Computed values

r2SCAN meta-GGA gives the neutral Pt vacancy (V_Pt) (next to 8 Pt and 4 W) in tetragonal W-Pt-Ni compound WPt6Ni (P4/mmm) (supercell of 32 atoms) (remark: doubtful) a M_tot per cell of 6.03 Bohr magnetons.

DFT-LDA gives Pb substituting for In in InAlP2 (P-4m2) (12.5% Pb) (remark: doubtful: the moment doesn't fit the electron count, so bands are partly filled on this k-mesh) a M_tot per cell of 0.537 Bohr magnetons and a maximum spin magnetic moment on a single atom of 0.080 Bohr magnetons.

r2SCAN meta-GGA gives Ti on the Al site (Ti_Al) in monoclinic strontium aluminum phosphide Sr3Al2P4 (C2/c) (with 12.5% titanium) a M_tot per cell of 1 Bohr magnetons and a maximum spin magnetic moment on a single atom of 0.658 Bohr magnetons.

DFT (PBEsol) gives the neutral Na vacancy (V_Na) (site 2 of 2) in trigonal sodium indium chloride Na3InCl6 (P-31c) (supercell of 40 atoms) a M_tot per cell of 1 Bohr magnetons and a maximum spin magnetic moment on a single atom of 0.073 Bohr magnetons.

DFT (PBEsol) predicts that Bi on the Sn site (Bi_Sn) in cubic antiperovskite SnCa3O (substituted fraction x = 1/8) (remark: doubtful) has a M_tot per cell of 0.240 Bohr magnetons and a maximum spin magnetic moment on a single atom of 0.005 Bohr magnetons.

r2SCAN meta-GGA predicts that Ta on the La site (Ta_La) in rhombohedral AlLaO3 (R-3c) (substituted fraction x = 1/8) has a M_tot per cell of 2 Bohr magnetons and a maximum spin magnetic moment on a single atom of 0.899 Bohr magnetons.

r2SCAN meta-GGA gives As on the Cu site (As_Cu) in cuprite (Cu2O) (substituted fraction x = 1/16) (remark: doubtful: the moment doesn't fit the electron count, so bands are partly filled on this k-mesh) a M_tot per cell of 1.852 Bohr magnetons and a maximum spin magnetic moment on a single atom of 0.310 Bohr magnetons.

r2SCAN meta-GGA predicts that Zn on the Ni site (Zn_Ni) in wolframite-type MoNiO4 (P2/c) (substituted fraction x = 1/4) (remark: not the ground state) has a M_tot per cell of 6 Bohr magnetons and a maximum spin magnetic moment on a single atom of 1.652 Bohr magnetons.